Calculated properties

1. K3Sr2Cl7 (I4/mmm, no. 139): r2SCAN + SOC spin-orbit-induced spin splitting in the valence band 0.00 meV, k-linear spin-splitting coefficient of the valence band 0.00 eV Å, CB spin splitting 0.00 meV, linear spin-splitting coefficient of the conduction band 0.00 eV Å
2. Au3ZnGa (P21/m, no. 11): r2SCAN shortest Au–Ga distance 2.61 Å, shortest Au–Zn distance 2.61 Å
3. Cu2ZnSbS4 (I-42m): r2SCAN shortest Cu–S distance 2.30 Å, shortest Zn–S distance 2.34 Å, shortest Sb–S distance 2.56 Å
4. Ca3Ce2NpN6 (C2/m, no. 12): r2SCAN magnetic polarization J 0.19 T
5. KHTeOF4 (P21, no. 4): r2SCAN me* 1.20 m₀
6. KCaInTe3 (Cmcm, no. 63): r2SCAN+rVV10 principal component of the electric field gradient at the potassium site 0.65 ×10²¹ V/m², quadrupole asymmetry parameter for potassium 0.27, magnitude of CQ(K) 0.952 MHz, position of the highest-frequency peak in the potassium NQR spectrum 0.482 MHz, principal component of the electric field gradient at the calcium site 1.77 ×10²¹ V/m², quadrupole asymmetry parameter for calcium 0.14
7. Hf4IrCu3 (Pmmm, no. 47): r2SCAN shortest Hf–Cu distance 2.75 Å, shortest Hf–Ir distance 2.80 Å
8. C10H18O2 (C2, no. 5): r2SCAN+rVV10 formation energy from the elements -0.25 eV/atom